DFT results

SnGe2SiSe8 [P-4] by LMBJ (remark: doubtful) -> hole mass (harmonic mean over directions) 0.600 m_e
tetragonal NaLi2BrI2 [I4/mmm] by GGA-PBEsol (remark: doubtful: the cell and its end members may not have kept one structure) -> energy of mixing from Na3BrI2 and Li3BrI2 in the I4/mmm structure 4.658 meV/atom
trigonal PtPd2 [P-3m1] by r²SCAN -> density of states within about 0.4 eV of the Fermi level 1.600 states/eV per atom
cubic La6LuScO2 [Fm-3m], +1% biaxial strain in the (001) plane by r²SCAN -> lowest optical phonon at the zone centre (negative if imaginary) 42.26 cm⁻¹
SnC [P42/mnm] by r2SCAN+D3(BJ)-ATM (remark: doubtful) -> mean electronic relative permittivity 8.792, long-wavelength refractive index (mean over directions) 2.965
monoclinic Mg2ZnN2 [C2/m] by r2SCANh -> calculated band gap 1.70 eV
rhombohedral ScNiF6 [R-3] by GGA-PBEsol -> density of states within about 0.2 eV of the Fermi level 0.543 states/eV per atom, spin polarisation near the Fermi level 99.99 %, largest spin moment on one atom 0.804 μB
HfNbCu [P4/nmm] by GGA-PBEsol -> resistivity from phonons at 300 K (in the basal plane) 18.44 μΩ cm, resistivity from phonons at 300 K (along c) 49.49 μΩ cm, electron-phonon coupling constant λ 0.611, electrons' mean free path at 300 K 4.015 nm
orthorhombic SrNiSiGe2 [Fmm2] by TM -> density of states within about 0.4 eV of the Fermi level 0.345 states/eV per atom
trigonal RuCuAl4 [P3m1] by GGA-PBEsol -> resistivity times mean free path, ρλ (in the basal plane) 8.493 10⁻¹⁶ Ω m², resistivity times mean free path, ρλ (along c) 12.67 10⁻¹⁶ Ω m², Poisson's ratio (Hill average) 0.266, longitudinal speed of sound in a polycrystal 6.256 km/s, transverse speed of sound in a polycrystal 3.534 km/s, elastic Debye temperature 478.4 K
tetragonal TeO2F2 [P4/mmm] by LDA -> volume 17.5 Å³ per atom
cubic magnesium oxide [Fm-3m], -1% uniaxial strain along [001] by LAK -> energy relative to the unstrained cell 0.880 meV/atom, uniaxial stress, positive in tension -2.864 GPa
NbVMo2 [Fm-3m] by r²SCAN -> lattice constant a 6.287 Å, density 8.972 g/cm³, mean distance to the nearest neighbour 2.723 Å
rhombohedral ScSnSbTe4 [R3m] by optB86b-vdW -> hole mass (harmonic mean over directions) 0.933 m_e
AgNi2VS4 [P-42m], +2.4% uniaxial strain along [110] by MACE-MPA-0 (machine-learned potential) -> energy relative to the unstrained cell 1.582 meV/atom, uniaxial stress, positive in tension 1.081 GPa
LiNbO3-type ZnTiO3 [R3c], +3% biaxial strain in the (0001) plane by LDA -> calculated smallest direct gap 2.861 eV [lab value: unstrained ZnTiO3 (R-3): band gap = 3.06 eV]